| formula | space group | system | theory | remark | result |
|---|---|---|---|---|---|
| interstitial H near the interface of amorphous La2O3 on amorphous SiO2 | - | 3.5 Å into the amorphous SiO2 from interface 2, bonded to 1 O at charge +1, bonded to 1 Si at charge -1 | HISS | one site in one model; includes a wider rearrangement of the stack; its depth differs with its charge; the same calculation in HSE06 missed its lab check | transition level above valence band of amorphous La2O3 (+1/-1) 3.77 eV |
| AlSb | F-43m | antimony recoil atom, E_PKA = 13.1 eV, single run, coordination 4 Al, 144-atom box, 0 K, recoil angle ≈3° to [100] and 52° to a PKA-to-neighbor bond vector, impact parameter b = 2.0 Å for Al 4.7 Å ahead | r2SCAN molecular dynamics | - | distance of the struck atom from its site (at 7.68 fs) 0.35 Å; distance of the struck atom from its site (at 10.2 fs) 0.46 Å; distance of the struck atom from its site (at 15.37 fs) 0.68 Å; distance of the struck atom from its site (at 23.57 fs) 1.02 Å; distance of the struck atom from its site (at 35.59 fs) 1.46 Å; distance of the struck atom from its site (at 52.68 fs) 2.01 Å |
| anation of [Ce(H2O)8]³⁺ by C7H5O2⁻ in aqueous medium to yield [Ce(C7H5O2)(H2O)7]²⁺ and H2O | - | ligand, in any protonation state: benzoate | r2SCAN-D4/SMD//B3LYP-D4 with 12 explicit outer waters | the same calculation in ωB97M-V/SMD missed its lab check; the method's mean absolute error on like measurements is 2.9 log units; Ce's f orbital was held fixed, which can move it by several kJ/mol | log10 of the binding constant at 25 °C 5.2 |
| fluorinated beta-Ga2O3(010), 11.6 F/nm² | - | ligand transfer F* + TiBr4 → Br* + TiFBr3, which hands Br to a top Ga atom (originally bonded to 3 F and 2 O), cell area 1.37 nm² | RPBE//r2SCAN+rVV10 | not checked against measurements; the surface is metastable, as it has a lower form | adsorption energy before reaction (negative if bound) 0.07 eV; reaction energy (from the separated reactants to the separated products) -0.60 eV; reaction energy (from the separated reactants to the adsorbed products, before desorption) 0.23 eV; desorption energy of the gaseous product -0.83 eV |
| Ni2Si | Pnma | Sn interstitial | optB86b-vdW on r2SCAN geometries | not checked against measurements; it pushes an atom of Si off its site | solution energy (against bulk Sn) 4.91 eV |
| clean Si(001)-2×1 | - | band of the rock of GeH2 bonded to Ge (mixed with the wag of H bonded to Ge and Si; rock of GeH2 bonded to two Ge; one mode per cell) at the reacting site after the step Ge2H6(g) → Ge2H5* + H* (at the two atoms of one dimer (bare Si and bare Ge)), 2.4 nm² cell | r2SCAN+rVV10 | not checked against measurements; the product may have lower forms | infrared intensity (per cell, field normal to the surface) 0.2 km/mol |
| reaction of the OH⁻ anion with Ge(SiH3)(OH)2–SiH3 (model compound for SiGe) that cleaves the Ge–Si linkage in water | - | no further explicit solvent waters, etchant at 1 M, associative pathway | DLPNO-CCSD(T)/CBS//B3LYP-D4 plus ωB97M-V/SMD solvation | this method missed its lab check; the change with temperature is unreliable; with so few waters the barrier may be far off; ωB97M-V's barriers for Ge and SiGe are far above those from measured etch rates | log10 of the Eyring rate per bond in s⁻¹ (80 °C, 1 mol/L of etchant) 3.8 |
| rutile SnO2 | P42/mnm | Au on Sn's site, net spin 0 μB at charge +1 and 1 μB at charge 0 | HSE06 | such values missed their lab check | relaxation energy (charge +1, from the geometry of charge 0) 1.14 eV; Huang Rhys factor (charge +1, from the geometry of charge 0) 20; effective phonon energy (charge +1, along the +1/0 configuration coordinate) 54 meV; relaxation energy (charge 0, from the geometry of charge +1) 1.16 eV; Huang Rhys factor (charge 0, from the geometry of charge +1) 23; effective phonon energy (charge 0, along the +1/0 configuration coordinate) 46 meV |
| O interstitial near the amorphous Al2O3/monolayer MoS2 interface | - | inside the amorphous Al2O3 film, 5.5 Å off interface 1, +1 state bonded to 2 aluminum and 1 oxygen, -2 state bonded to 3 aluminum | HISS | one site in one model; not converged with the cell's size; its depth differs with its charge; the same calculation in HSE06 missed its lab check | transition level above valence band of monolayer MoS2 (0/-2) 1.14 eV |
| amorphous In-Zn oxide (In:Zn = 2:1) | - | O atom (bonded to 2 In and 2 Zn; 3.92 Å from the defect) at two interstitial H from a split H2 (charge 0; as one H on metal and a hydroxyl; the metals nearest to either H are Zn at 1.8 Å, In at 2.0 Å, Zn at 2.5 Å, In at 2.6 Å and In at 2.6 Å) | r²SCAN | such values missed their lab check; a learned potential made the glass | quadrupole coupling C_Q of ¹⁷O -3.57 MHz; field-gradient asymmetry η 0.78 |
| Ru(0001)-(2×2) with 0.25 ML of O in hcp sites | - | Mo atom (bonded to 4 N, and to O and Ru of the surface) of intact adsorbed Mo(NtBu)2(NMe2)2, surface coverage 0.57 nm⁻² | PBEsol ΔSCF on r2SCAN+rVV10 geometries | its lab check passed, but had no case like this; its calibration, in a metal, may not carry over; less sure for a transition metal in a compound | core-level Mo 3d5/2 binding energy (from the Fermi level, calibrated to one measured line) 229.20 eV |
| O vacancy plus added NH near the interface between amorphous SiO2 and the amorphous InGaZnO4 beneath it | - | distance from interface 1 into the amorphous InGaZnO4: 2.2 Å | HSE06 | one site in one model; the passivant doesn't stay bonded at the defect | net spin moment (charge state +5) 1 μB; largest Hirshfeld spin of one atom, on N (charge state +5) 0.56 μB |
| step SiHI2* → SiHI* + I* on Si-precovered CsCl-type RuSi(110) (Ru/Si termination, 14.4 Si nm⁻²) | - | A = 0.97 nm² | RPBE//rev-vdW-DF2 | not checked against measurements; the surface itself rearranges | reaction energy (each species adsorbed separately) -0.18 eV |
| the gas-phase dissociative electron attachment e⁻ + ZrF4(C2H4) → ZrF3(C2H4)⁻ + F | - | - | CCSD(T)//ωB97X-D3(BJ) | not checked against measurements | thermochemical threshold energy at 0 K 4.16 eV |
| Pt(CH3)2(CO)2 + SiCl(CH3)3 → Pt(CH3)Cl(CO)2 + Si(CH3)4 TS (ligand exchange, gas phase) | - | singlet PES | ωB97X-D3(BJ) | - | Pt-C distance (breaking bond) 2.13 Å; Pt-C Mayer bond order (breaking bond) 0.69; Si-Cl distance (breaking bond) 2.77 Å; Si-Cl Mayer bond order (breaking bond) 0.37; Pt-Cl distance (forming bond) 3.40 Å; Pt-Cl Mayer bond order (forming bond) 0.11 |
| chlorine incorporated in place of oxygen in an amorphous oxide of In, Ga and Zn in the atomic ratio 2:1:1 | - | mean value over the sites | HSE06 (relaxed in HSE06) | a learned potential made the glass; not checked against measurements; a lower hop is often missed; one hop doesn't show how mobile it is | lowest single-hop barrier (charge +1, Cl moves to another place) 1.74 eV |
| amorphous In-Ga-Zn-O (In:Ga:Zn = 4:1:1) | - | In atom (bonded to 4 O and 1 H; to 5 O without the defect; 2.04 Å from the defect) at an O vacancy holding two H (charge 0; as two H on metals; the missing O was bonded to 4 In; nearest metals In at 2.1 Å, In at 2.2 Å, In at 2.3 Å, In at 2.4 Å and Ga at 3.2 Å) | r²SCAN | not checked against measurements; a learned potential made the glass; with the core hole its sign may differ | initial-state In 1s binding-energy shift (relative to its element's mean in the defect-free film) 0.46 eV; initial-state In 1s binding-energy shift (relative to the same atom without the defect) 0.20 eV |
| α-cristobalite SiO2(101) surface with 4.9 single silanol groups per nm² | - | band of the bend of OH bonded to Si (the higher in wavenumber of 2 such; one mode per cell) at the reacting site after the step O-HfBr3* + NH3 → O-HfBr2(NH2)* + HBr (earlier: HfBr4 binds at O-H and loses Br as HBr), simulation cell of 1.6 nm² | rev-vdW-DF2 | such values missed their lab check in r2SCAN+rVV10; the product may have lower forms | harmonic wavenumber 1129 cm-1 |
| surface-fluorinated monoclinic HfO2(001) bearing 7.6 bridging fluorine atoms per square nanometer | - | surface Hf atom (bonded to 4 O and 2 F, and to C of the adsorbate; 1.0 Å below the adsorbate-free surface's top heavy atom) beside intact adsorbed Ru(EtCp)2, surface coverage 0.95 nm⁻² | r2SCAN+rVV10 | one of several forms of this termination; the surface is metastable, as it has a lower form | shortest bond length Hf-O 1.93 Å; longest bond length Hf-O 2.23 Å; shortest bond length Hf-F 2.10 Å; longest bond length Hf-F 2.15 Å; bond length Hf-C (to the adsorbate) 2.83 Å |
| amorphous In-Ga-Zn-O (In:Ga:Zn = 1:4:1) | - | O atom (bonded to 1 In and 3 Ga; 2.81 Å from the defect) at interstitial H (charge -1; as H on metal; nearest metals Ga at 1.6 Å, Ga at 2.1 Å, In at 3.1 Å, Ga at 3.3 Å and Ga at 3.4 Å) | HSE06 on r2SCAN geometries | such values missed their lab check; a learned potential made the glass; usually not the lowest form at this charge; includes a lasting rearrangement of the glass | quadrupole coupling C_Q of ¹⁷O -2.61 MHz |
| amorphous Ga-Zn oxide (Ga:Zn = 2:1) | - | Zn atom (neighbours O at 1.89, 1.98, 2.01 and 2.18 Å; nearest metal Zn at 2.92 Å; 4.2 Å from the defect) at an O vacancy holding one H (charge 0; as H on metal; the missing O was bonded to 2 Ga and 1 Zn; nearest metals Ga at 1.8 Å, Ga at 1.8 Å, Zn at 2.2 Å, Ga at 3.0 Å and Zn at 3.1 Å) | LAK on r2SCAN geometries | not checked against measurements; a learned potential made the glass; the isotropic part lacks core polarization; this form is never the stable one in HSE06 | isotropic ⁶⁷Zn hyperfine coupling 15.3 MHz; principal ⁶⁷Zn hyperfine value (smallest in size) 14.3 MHz; principal ⁶⁷Zn hyperfine value (middle in size) 15.6 MHz; principal ⁶⁷Zn hyperfine value (largest in size) 16.0 MHz |
| α-Al2O3 | R-3c | Ge on the Al site paired with C on the Al site, energetically preferred configuration in each charge state | HSE06 | not checked against measurements | lowest principal value of the elastic dipole (positive if it expands the crystal) (charge +2, Fermi level at the valence band top) -4.3 eV; middle principal value of the elastic dipole (positive if it expands the crystal) (charge +2, Fermi level at the valence band top) -4.3 eV; highest principal value of the elastic dipole (positive if it expands the crystal) (charge +2, Fermi level at the valence band top) 22.6 eV |
| amorphous gallium zinc oxide with an atomic Ga:Zn ratio of 1:1 | - | Ga atom (with a share of the trapped electrons; neighbours O at 1.89, 1.89 and 1.95 Å; nearest metal Ga at 2.64 Å; 1.67 Å from the defect) at an O vacancy (charge 0; the missing O was bonded to 3 Ga; nearest metals Ga at 1.6 Å, Ga at 1.7 Å, Ga at 2.4 Å, Zn at 3.0 Å and Zn at 3.4 Å) | r²SCAN | not checked against measurements; a learned potential made the glass; with the core hole its sign may differ | initial-state Ga 1s binding-energy shift (relative to its element's mean in the defect-free film) 0.28 eV; initial-state Ga 1s binding-energy shift (relative to the same atom without the defect) 0.05 eV |
| CH3NC adsorbed on Al/Ru-terminated RuAl(110) | - | - | optB88-vdW//rev-vdW-DF2 | the same calculation in rev-vdW-DF2 missed its lab check | formation energy (against CH4(g), NH3(g) and H2(g)) 1.89 eV |